Calculated properties

Ba2PdS (space group No. 74) was studied in PET-OMat-S (machine-learned potential), where its compression modulus equals 33 GPa.
Within r2SCAN, Tl4Bi3Sb (space group I4/mmm) is found to have a compression modulus of 40 GPa.
Ga6As5Sb (space group No. 156) was studied in r2SCAN, where its compression modulus equals 67 GPa.
SrPbO3 (space group No. 221) was studied in PBEsol, where its compression modulus equals 121 GPa.
HfTi4N5 (space group No. 139) was studied in PET-MAD-S 1.6 (machine-learned potential), where its compression modulus equals 243 GPa.
MoPt3 (space group Pmmm) was studied in HSE06, where its compression modulus equals 296 GPa.
CsNa2TaSe3O (space group No. 8) was studied in SevenNet-0+D3(BJ) (machine-learned potential), where its compression modulus equals 17 GPa.
B2PSb (space group No. 122) (in the B2PAs lattice) was studied in PET-MAD-S 1.6 (machine-learned potential), where its compression modulus equals 235 GPa.
Within PET-OMat-S (machine-learned potential), MgSc2Se4 (space group P-42m) is found to have a compression modulus of 25 GPa.
HfAgCuAl (space group No. 216) was studied in PBEsol, where its compression modulus equals 141 GPa.
Mg2SnTe4 (space group No. 121) was studied in BLYP+D3(BJ), where its compression modulus equals 28 GPa.
CuAu-I ordered InGaAs2 (space group No. 115) was studied in r2SCAN, where its compression modulus equals 65 GPa.
Within PBEsol, SrCd3Ga2 (space group No. 191) (in the SrAg3Ga2 lattice) is found to have a compression modulus of 93 GPa.
Within PBEsol, TiTaCo4Ir2 (space group No. 25) is found to have a compression modulus of 274 GPa.
Within PBEsol, CsBaP (space group No. 129) is found to have a compression modulus of 16 GPa.
Within r2SCAN, Mn3Pb (space group No. 194) (at p = 2 GPa) is found to have a compression modulus of 63 GPa.
Within MACE-MPA-0 (machine-learned potential), FePtZnCu (space group No. 119) is found to have a compression modulus of 165 GPa.
BaLaTi2O5 (space group No. 123) was studied in r2SCAN, where its compression modulus equals 161 GPa.
Within LDA, rock-salt HfN (space group Fm-3m) is found to have a compression modulus of 310 GPa. Experiment gives it a bulk modulus of 306 GPa (rock salt, from single-crystal elastic constants).
Na2HfTaO6 (space group P4/mmm) was studied in PBEsol, where its compression modulus equals 175 GPa.
Cr5Te6Se2 (space group No. 12) was studied in MACE-MPA-0 (machine-learned potential), where its compression modulus equals 38 GPa.
Within HSE06+D3, HfSe2 (space group R-3m) is found to have a compression modulus of 27 GPa.
Within PET-OMat-S (machine-learned potential), Lu4PdPtAl2 (space group No. 25) is found to have a compression modulus of 79 GPa.
ZrMoNi2Si4 (space group No. 99) was studied in PET-OMat-S (machine-learned potential), where its compression modulus equals 152 GPa.
Zr2CuAs2 (space group No. 194) was studied in PBEsol, where its compression modulus equals 137 GPa.
Within SevenNet-0 (machine-learned potential), Ba2RuZnN (space group No. 123) is found to have a compression modulus of 46 GPa.
CsMnVCl6 (space group No. 149) was studied in MACE-MPA-0 (machine-learned potential), where its compression modulus equals 17 GPa.
Pt2CuAl4 (space group No. 166) was studied in MACE-MPA-0 (machine-learned potential), where its compression modulus equals 137 GPa.
Within SevenNet-l3i5 (machine-learned potential), Cs2YScS4 (space group P-3m1) is found to have a compression modulus of 42 GPa.
Within HSE06, MgSnF6 (space group No. 149) is found to have a compression modulus of 49 GPa.
Within EAM (force field), W3Mo3Ni2 (space group No. 99) is found to have a compression modulus of 123 GPa.
Within r2SCAN, In3AlGa2P3Sb3 (space group No. 157) is found to have a compression modulus of 60 GPa.